* Si0.5Ge0.5(100)-(2×1), with one Cl on each dimer atom, etch step (*Ge)GeCl3 → *GeCl + GeCl2(g) (GeCl2 leaving; once the site has reacted with 2 HCl), at the Ge that starts bonded to Cl at 2.15, Cl at 2.15, Cl at 2.16 and Ge at 2.49 Å, whose 2.15 Å bond breaks, whose 2.49 Å bond breaks, 1.22 nm² cell: HSE06-D3(BJ)//r²SCAN+rVV10 (remark: not checked against measurements; includes the strain of a crowded layer; may include the relief of strain in an etched pit; one random arrangement of the alloy) reaction energy to the pre-desorption adsorbed state 0.12 eV
* the reaction SiH4* → SiH3* + H* on Ru/Si-terminated CsCl-type RuSi(110) precovered with 2.1 tmm per nm², 0.97 nm² cell, tmm: trimethylenemethane: harmonic transition-state theory on rev-vdW-DF2 (remark: this method missed its lab check on clean surfaces' barriers; it may split as it lands) log10(k1/s⁻¹), forward step, T = 200 °C 10.4, log10(k1/s⁻¹), forward step, T = 300 °C 10.9, log10(k1/s⁻¹), forward step, T = 400 °C 11.3
* ruthenium at a Σ = 19 (331)[1-10] symmetrical tilt boundary in an fcc copper bicrystal, one solute atom per 1.11 nm²: GGA-PBEsol (remark: only its sign in r2SCAN was checked against measurements) effect of solute on work of separation, per solute atom, Rice-Wang (positive = cohesion-enhancing, negative = embrittling), ground-state solute site on either fracture surface 0.18 eV
* the reaction Al(CH3)2Cl* → Al(CH3)2* + Cl* on Al-terminated Al3Ta(110) precovered with 8.6 C per nm², 1.4 nm² cell: harmonic transition-state theory on optB88-vdW//rev-vdW-DF2 (remark: the same calculation in rev-vdW-DF2 missed its lab check on clean surfaces' barriers; the layer has a lower arrangement that the search missed; the surface itself rearranges; may include a further rebuilding of the surface; further bonds break past the saddle) log10 of the reactive sticking probability at 300 °C, assuming no blocking by the layer 0.0
* gas-phase ion-pair formation e⁻ + SiEt(NMe2)2 → Si(NMe2)2⁺ + C2H5⁻ + e⁻: CCSD(T)//ωB97X-D3(BJ) (remark: not checked against measurements) minimum energy thermochemically required for the reaction at 0 K 9.31 eV
* Rh(CH2CHCH2)(CO)2(ads) → Rh(CH2CCH2)(CO)2(ads) + H(ads) on Si-terminated RhSi(011), MnP structure with axes b < a < c, at an Cl precoverage of 7.6 nm⁻², 1.58 nm² cell: harmonic transition-state theory on RPBE//rev-vdW-DF2 (remark: the layer rearranges into a higher form than its reference, and a lower one may exist; the barrier may be too low, as DFT didn't follow the whole path; may be too fast, as any rise to the separated fragments isn't counted) log10 of the reactive sticking probability at 300 °C, assuming no blocking by the layer -30.1
* bare monoclinic HfO2(-111), F atom (bonded to Hf of the surface) of reacted SiMe3F (split into C3H9Si (on O) and F (on Hf)), coverage 0.76 per nm²: HSE06 ΔSCF on r²SCAN+rVV10 geometries (remark: its lab check passed, but had no case like this; other products may be lower) F 1s core-level binding energy (CLBE, from the surface's pre-adsorption vacuum level, aligned to one measured peak) 689.08 eV
* monoclinic ZrO2 (P21/c), Ti on Zr's site next to interstitial F, charge -1, atom: Ti with 7 O at 1.86 to 2.56 Å, part of the defect: r²SCAN ΔSCF (remark: such values missed their lab check, which had only other elements) Ti 2p core-level binding energy shift relative to substitutional Ti on the Zr site in charge state 0 -0.29 eV, Ti 2p initial-state CLS vs. Ti_Zr (q = 0) -0.33 eV, final-state contribution to the Ti 2p core-level shift relative to Ti on the Zr site in charge state 0 0.04 eV
* the reaction Ru(CH3C(CH)CHC(CH2)CH3)* → Ru* + CH3C(CH)CHC(CH2)CH3* on Ru(10-15) precovered with 13.3 O per nm², 1.35 nm² cell: harmonic transition-state theory on RPBE//rev-vdW-DF2 (remark: the layer rearranges into a higher form than its reference, and a lower one may exist; the search may have missed a lower arrangement of the layer) log10(k1/s⁻¹), forward step, T = 200 °C -46.5, log10(k1/s⁻¹), forward step, T = 300 °C -36.1, log10(k1/s⁻¹), forward step, T = 400 °C -28.7, log10 kb (s⁻¹ per site, unit coverages) at 300 °C -17.6
* θ-alumina (C2/m, no. 12), magnesium substitutional on aluminum next to a magnesium substitutional on aluminum, in its lowest form at each charge: HSE (remark: the supercell may bias an open shell's anisotropy; a charge isn't stable at this strain; not checked against measurements) formation enthalpy change of the defect in charge state 0 with +2% equibiaxial strain in the (001) plane -532 meV
* Mo3Si(110) surface reaction MoOBr* → MoBr* + O* (Si-terminated slab, 17.7 at./nm² of preadsorbed Si), 1.35 nm² cell: harmonic transition-state theory on r²SCAN+rVV10//rev-vdW-DF2 (remark: the same calculation in rev-vdW-DF2 missed its lab check on clean surfaces' barriers; the surface itself rearranges; an adsorbed state may be short-lived; the saddle has no imaginary mode on a rigid slab; the search may have missed a lower arrangement of the layer) log10 kb (s⁻¹ per site, unit coverages) at 300 °C -0.9
* porous organosilicate glass (SiCOH) with two methyl groups to three Si (modelled as Si27C18O45H54), reaction Si-CH3 + HBr → Si-Br + CH4 of one molecule with one Si-CH3 bond, at one 1.84 Å bond picked as typical, with the attacked Si bonded to 3 O and 1 C, and the leaving C to 3 H and 1 Si at angles of 110°, 111° and 111° to the bond: r²SCAN+rVV10 (remark: not checked against measurements; the glass is a bond-switching model) energy of the pre-reaction complex relative to the gas-phase molecule and the bare glass -0.38 eV
* hexagonal lanthanum oxide, tin substitutional on lanthanum, net spin 0 μB at charge -1 and 1 μB at charge -2, in a metastable form at charge -1: HISS (remark: one charge is never the lowest (negative U)) ΔQ (-1/-2) 9.64 amu^½ Å, largest atom displacement on changing charge state, -1/-2 0.62 angstrom
* Al(CH3)2Cl* → Al(CH3)2* + Cl* on Al/Rh-terminated RhAl(110) with 5.9 Cl/nm² preadsorbed, 1.01 nm² cell: harmonic transition-state theory on optB88-vdW//rev-vdW-DF2 (remark: the same calculation in rev-vdW-DF2 missed its lab check on clean surfaces' barriers; only an estimate, as no saddle converged; may be too fast, as any rise to the separated fragments isn't counted) log10 of the reactive sticking probability at 300 °C, assuming no blocking by the layer -3.7
* fluorinated monoclinic ZrO2(-111), with 18.0 F per nm², reaction Zr(OiPr)* + F* + iPrOH(g) → Zr(OiPr)2* + HF(g) at a top Zr atom (originally bonded to 6 F; already out on the surface, 6.4 Å from its lattice site), in a rebuilt form of the surface, 1.33 nm² cell: HSE06-D3(BJ)//r²SCAN+rVV10 (remark: not checked against measurements; includes a rearrangement of the surface; the last uptake includes an O atom's return to its site; the surface has many rebuilt forms, and lower ones may exist; the surface is metastable, as it has a lower form) ligand uptake energy (negative = exothermic) -0.50 eV
* molybdenum phosphide (P-6m2, no. 187), vacancy-mediated migration of bismuth, on Mo's site, paired with a vacancy of Mo, rich limits set by the pure elements or spontaneous vacancies, ignoring other compounds: r²SCAN (remark: this method missed its lab check; a structure wasn't relaxed in its final electronic state; a saddle isn't fully relaxed; an upper bound; diffusion in real samples may be far faster) diffusion activation energy at the equilibrium vacancy concentration under Mo-rich conditions 5.73 eV, diffusion activation energy at the equilibrium vacancy concentration under P-rich conditions 4.32 eV
* InGaAs2, primary Ga recoil, CuAu-ordered zinc blende structure, bonded to 4 As, 144-atom cell at 0 K, kicked along [0.79 -1 -0.08], 30° from pointing at a bonded neighbour, on a line that passes 0.6 Å from the Ga atom 4.1 Å ahead, one trajectory after a recoil of 13.1 eV: r²SCAN molecular dynamics time of maximum E_pot 166.4 fs, displacement of the primary knock-on atom from its lattice site at maximum potential energy 3.72 angstrom, minimum As–As pair separation r_min attained in the simulation box 2.81 angstrom, minimum As–Ga distance reached in the cell 1.82 angstrom, minimum As–In distance reached in the cell 2.32 angstrom, minimum Ga–Ga pair separation r_min attained in the simulation box 2.48 angstrom
* amorphous InGaZnO4 with an OH coverage of 6.9 nm⁻², etch step *Zn + *OH + HF(g) → *Zn-F + H2O(g) (HF turning OH into H2O, with its F going to Zn), 1.16 nm² cell: HSE06-D3(BJ)//r²SCAN+rVV10 (remark: not checked against measurements; a better way to the gas may need less; one patch of a glass that a learned potential made; the surface is metastable, as it has a lower form) E_des(product) 1.44 eV
* amorphous In-Ga-Zn oxide (In:Ga:Zn = 2:1:3), O atom (neighbours Zn at 1.94 Å (which has 4 O), Ga at 1.99 Å (5 O), Zn at 2.16 Å (5 O), In at 2.27 Å (6 O)), defect-free, quenched sample 6: LAK ΔSCF on r²SCAN geometries (remark: not checked against measurements; a learned potential made the glass) O 1s core-level shift (CLS) from the mean O binding energy in the pristine film -0.65 eV
* single Mg adatom on monolayer WSe2: HSE06+D3(BJ)//r²SCAN+rVV10 (remark: the same calculation in r2SCAN+rVV10 missed its lab check on metal adatoms; D3's coefficients switch near this geometry) adatom binding energy relative to the free atom (negative = bound) -0.414 eV
* α-Ga2O3 (R-3c), interstitial Mn: r²SCAN (remark: a lower state may be missing) unpaired electron number in the q = +4 state 3, unpaired electron number in the q = +2 state 5, unpaired electron number in the q = +1 state 4, Mn local moment for q = +4 (PAW sphere) 2.77 Bohr magnetons, Mn local moment for q = +2 (PAW sphere) 4.38 Bohr magnetons, Mn local moment for q = +1 (PAW sphere) 3.85 Bohr magnetons
* amorphous phase of In-Ga-Zn-O with 4:1:1 cation stoichiometry, Zn atom (bonded to 4 O; 2.67 Å from the defect) at interstitial H (charge -1; as a hydroxyl; nearest metals In at 2.4 Å, Ga at 2.5 Å, In at 2.5 Å, In at 2.6 Å and Zn at 2.7 Å): LAK on r²SCAN geometries (remark: such values missed their lab check; a learned potential made the glass; it may ionize in a larger cell; metals trap two of the electrons, and in HSE06 such forms are almost never as stable as charge +1; includes a lasting rearrangement of the glass) ⁶⁷Zn C_Q 37.9 MHz
* rutile (titanium dioxide), mercury substitutional on titanium, net spin 1 μB at charge -1 and 0 μB at charge -2: r²SCAN (remark: one charge is never the lowest (negative U); depends on the cell's size; from an extrapolated curve; such barriers missed their lab check, and real ones can be far lower) non-radiative electron-capture barrier by Marcus theory, starting from charge state -1 0.51 eV
* CH3O* → HCHO* + H* on the N-terminated ε-TaN(10-11) surface: harmonic transition-state theory on RPBE//rev-vdW-DF2 log10(k1/s⁻¹), forward step, T = 200 °C 1.7, log10(k1/s⁻¹), forward step, T = 300 °C 3.6, log10(k1/s⁻¹), forward step, T = 400 °C 4.9, log10 kb (s⁻¹ per site, unit coverages) at 300 °C -1.3